Formula & Space group & Method & Result \\
\hline
Ca$_6$AgAuSn$_4$ & No. 139 & HSEsol & calculated band-gap energy 0.00 eV \\
CaZnGa$_3$ & No. 119 & r²SCAN & mean atomic volume 19.1 Å³ per atom \\